Formula; Space group; Method; Result
Ba(OH)2·3H2O; Pnma; r2SCAN+rVV10; "average on-site IFC (Ba) 108 N/m; average on-site IFC (O) 413 N/m; average on-site IFC (H) 228 N/m"
K2AgP; Cmcm; r2SCAN+rVV10; "average on-site IFC (K) 30 N/m; average on-site IFC (Ag) 86 N/m; average on-site IFC (P) 94 N/m"